DFT results

According to HSE06 hybrid DFT, Sr$_{2}$Ag$_{2}$Pd$_{2}$ZnGe$_{3}$ in P$\bar{4}$m2, No. 115 (superlattice period 1 + 1) has a volume of 20.8 Å³ per atom.